When a free-standing 2D crystal of Hf3S2SeTe3 (Cm, #8) (1-layer slab) is calculated with HSE06+D3(BJ) (remark: doubtful: it includes the strain energy of another functional's geometry), the enthalpy of formation is -1.19 eV atom⁻¹.
We ran r2SCAN meta-GGA on GeO2 (Pnma, #62) and found that its lattice parameter a is 4.807 Å, its lattice parameter b is 3.693 Å and its cell length c is 8.141 Å.
When the (110) surface of SrCaAg2 (P4/mmm) (5.3 Å film) is calculated with r2SCAN meta-GGA, the mean NN distance is 3.013 Å, the distance between the top and bottom atomic planes of the slab is 3.044 Å and the minimum distance between any two atoms is 2.945 Å.
We ran DFT-LDA on the point defect Ru_Nb in A15 AlNb3 (Pm-3n, #223) (1-in-24 replacement) (remark: doubtful: it includes the strain energy of another functional's geometry) and found that its substitution energy is -0.83 eV.
We ran PBEsol+SOC on RhCoF6 (R-3, #148) and found that its magnetic moment per atom is 0.50 Bohr magnetons per atom.
We ran MS-PBEl on a (111)-oriented slab of Al2Ir6B (roughly 9 angstroms thick, using the ordered phase's crystallographic axes, outermost aluminum atoms replaced by cadmium) and found that its electron work function is 5.12 eV.
We ran AM05 on Te substituting for Se in TiSnS3Se (Imm2) (1 in 6) and found that its average DOS within approximately ±0.4 eV of the Fermi level is 0.252 states/eV per atom.
When L12 Pd3Y (Pm-3m, #221) is calculated with DFT (PBEsol), the average DOS within approximately ±0.2 eV of the Fermi level is 0.542 states/eV per atom and the average Fermi velocity is 4.212 10⁵ m/s.
We ran DFT-LDA on a (010)-oriented surface of CoHfSi (Pnma, #62) (7.6 Å thick layer) and found that its electron work function is 4.62 eV.
When Ba2SrIn2AsP3 (Cm) is calculated with r2SCAN meta-GGA, the mean atomic volume is 28.9 Å³/atom.
When a (110)-oriented surface of Al3Ru2Mg (P4/mmm, #123) (8.7 Å thick layer) is calculated with r2SCAN meta-GGA, the average DOS within approximately ±0.2 eV of the Fermi level is 0.455 states/eV per atom.
We ran r2SCAN+rVV10 on the (110) surface of MnRuIrGe (F-43m) (6.3 Å film) and found that its calculated band gap is 0.00 eV.
When the (001) surface of Pt2NiCu3 (I41/amd) (22.0 Å film) is calculated with r2SCAN+rVV10, the electron work function is 5.35 eV.
When S substituting for Te in Cd2HgSe2Te (P3m1) (1 in 4) is calculated with DFT (PBEsol), the substitution energy is -0.29 eV.
We ran GAM on a neutral Pd-on-Y antisite in YPdSn (P31m) (27-atom cell, from the pure elements) (remark: doubtful: it relaxed to a cell whose proportions differ from the given one's by over 8%) and found that its energy of formation is 1.34 eV.
We ran PET-OMAD-S (machine-learned potential) on a (311)-oriented surface of L12 Cu3Au (Pm-3m, #221) (5.6 Å thick layer) and found that its surface formation energy is 1.70 J m-2.
We ran HSE06 hybrid DFT on the point defect Rh_Mn^0 (site 3 of 3) in RhMn3La2P4 (P-4m2, #115) (30 atoms per supercell, pure elements as reference) (remark: doubtful: it includes the strain energy of another functional's geometry) and found that its energy of formation is -12.86 eV.
When a (10-10)-oriented surface of NiTiSc (P-62m, #189) (9.1 Å thick layer) is calculated with r2SCAN meta-GGA, the electron work function is 3.50 eV.
We ran r2SCAN+D3(BJ) on a free-standing 2D crystal of Ti2Te2P (R-3m, #166) (N = 2 layers) and found that its average DOS within approximately ±0.2 eV of the Fermi level is 0.392 states/eV per atom.
When the point defect Cd_Y (site 1 of 2) in hexagonal GaYO3 (P63cm, #185) (1-in-6 replacement) is calculated with AM05, the net spin magnetic moment per cell is 1 μ_B and the max. atomic spin moment ms is 0.113 μ_B.
When FeIr5 (Cm) is calculated with HSE06 hybrid DFT, the average DOS within approximately ±0.2 eV of the Fermi level is 0.657 states/eV per atom, the spin polarization P close to the Fermi level is 6.26 % and the max. atomic spin moment ms is 3.633 μ_B.
When Sc2MgB6 (P6/mmm, #191) is calculated with PET-OMat-S (machine-learned potential) (remark: without LO-TO splitting), the maximum zone-center phonon frequency (no LO-TO splitting) is 773 cm-1.
When a (11-20)-oriented surface of AuPd2Ba (R-3m, #166) (9.2 Å thick layer) is calculated with r2SCAN+SOC, the electron work function is 3.55 eV.
When a (100)-oriented surface of ZnPt2MgSr (I-4m2, #119) (4.2 Å thick layer) is calculated with r2SCAN meta-GGA, the average DOS within approximately ±0.2 eV of the Fermi level is 0.262 states/eV per atom.
When the point defect Li_Na^0 in RhLiNa2H6 (P-3m1, #164) (periodic cell with 60 atoms) is calculated with evGW@r2SCAN, the calculated maximum bandgap in the neighbourhood of the Fermi energy is 5.840 eV and the calculated electronic gap between occupied and empty levels is 5.840 eV.
We ran r2SCAN meta-GGA on GaAl2In3N5As (Cm, #8) and found that its average DOS within approximately ±0.4 eV of the Fermi level is 0.074 states/eV per atom and its energy relative to the composition-weighted average of In3Ga3N5As and In3Al3N5As in their Cm forms is -11.70 meV atom⁻¹.
When In2Al2PAsSb2 (Amm2, #38) is calculated with r2SCAN+rVV10, the directional harmonic mean hole mass ⟨1/mh*⟩⁻¹ is 0.145 m_0.
We ran DFT (PBEsol) on Zr3Fe2Cu (P4/mmm) (remark: doubtful: the average over energy may be far from the value at the Fermi level itself, and can even change the other way) and found that its average DOS within approximately ±0.4 eV of the Fermi level is 0.846 states/eV per atom.
We ran r2SCAN meta-GGA on MnIrBa2O6 (Fm-3m, #225) and found that its lattice parameter a is 8.030 Å.
When a neutral Cd vacancy in CdGa2SiO6 (P-3m1) (40-atom cell, from the pure elements) is calculated with r2SCAN+rVV10, the energy of formation is 4.71 eV.
We ran r2SCAN meta-GGA on a (110)-oriented surface of B2 CsH (13.1 Å thick layer) (remark: doubtful: the cell, or its vacuum, may be too small for this result) and found that its calculated band gap is 2.64 eV. As measured, CsH (Fm-3m) has a band gap of 4.4 eV (at zero pressure).
When a neutral Ga interstitial in ScZnGa5 (P4/mmm) (28-atom cell, from the pure elements) is calculated with TM (remark: doubtful: it includes the strain energy of another functional's geometry), the energy of formation is 0.24 eV.